DFT results

crystal  case  method  remark  ΔE_ads relative to the clean surface (positive = weaker adsorption) [eV]
H2 on (CH3)3CN/Mo(110) at a precoverage of 1.7 (CH3)3CN/nm²  cell cross-section 1.75 nm^2  rev-vdW-DF2  this method missed its lab check on clean surfaces; it may split as it lands; the clean surface's cell may differ in width  0.01
RuO4 adsorbed on Ru(0001) precovered with 7.9 H per nm²  1.02 nm² cell  RPBE//rev-vdW-DF2  the same calculation in rev-vdW-DF2 missed its lab check on clean surfaces; an adsorbed state may be short-lived; it may split as it lands; a ligand has nearly left the adsorbed molecule  0.51